Calculated properties

At the B3LYP-D4/C-PCM with 12 explicit outer waters level, the aqueous [Ta(C3H2O4)(C3H3O4)(OH)3]⁻ ion (octahedral, singlet, ligand bound by 3 carboxyl O, protonated at carboxyl O; ligand, in any protonation state: malonate) shows a mean bond length from Ta to the ligand's carboxyl O of 2.098 Å, a mean bond length from Ta to hydroxide of 1.916 Å, a number of hydrogen bonds donated to the outer waters of 3 and a number of hydrogen bonds accepted from the outer waters of 8.